Calculated properties

formula	space group	case	method	remark	ρv² of the softest acoustic branch as q → 0 (ε_biaxial = 16%) [GPa]
SiC	P63mc	4H polytype, (10-10) biaxial tension, equal in-plane strains, zero stress normal to the plane	DFT (r2SCAN)	past the first instability in r2SCAN	-8.2